Calculated properties

VTaO₅(0 1 0) surface (P2₁/m), 3.7 Å film | HSE | valence band maximum below the vacuum level: 7.93 eV
ordered CdS₀.₆Se₀.₄ (Cm) | r²SCAN | atomic volume: 26.7 Å^3/atom